DFT results

Cd4HgSeTe4 (Imm2, No. 44) was studied in HSE12, where its calculated band gap equals 1.26 eV.

The (100) surface of TaMo3 (C2/m) (7.9 Å film) was studied in optB88-vdW, where its calculated band gap equals 0.00 eV.

The (101) surface of LaRu2Sb2 (I4/mmm) (12.3 Å film) was studied in N12, where its calculated band gap equals 0.00 eV.

A (100)-cut slab of In3Ru (≈10-Å-thick layer) was studied in HISS, where its calculated band gap equals 0.00 eV.

Within HISS, the (110) surface of CoRhRu (I4mm, No. 107) (slab thickness = 9.3 Å) is found to have a calculated band gap of 0.00 eV.

Within HSEsol, the (110) surface of Ni3Se4Te2 (C2/m, No. 12) (slab thickness = 7.2 Å) is found to have a calculated band gap of 0.00 eV.

Ru3Al2Si (P2/m) was studied in DFT-r2SCAN, where its calculated band gap equals 0.00 eV.

Within HSEsol, a (010)-cut slab of HfSc5Zn6 (≈14-Å-thick layer, film plane {110} in the underlying cubic frame, outermost Sc exchanged for Zr) is found to have a calculated band gap of 0.00 eV.

BaBi2Li2SrTe6 (Pm, No. 6) was studied in SOGGA, where its calculated band gap equals 1.12 eV.

Mg5Ga2 (C2/c) was studied in DFT-HSE06, where its calculated band gap equals 0.00 eV.

Within HISS, the (10-10) surface of Cu2Pt3 (P-3m1, No. 164) (slab thickness = 9.4 Å) is found to have a calculated band gap of 0.00 eV.

Within evGW0@r²SCAN, In3Rb2 (I4/mmm, No. 139) is found to have a calculated band gap of 0.50 eV.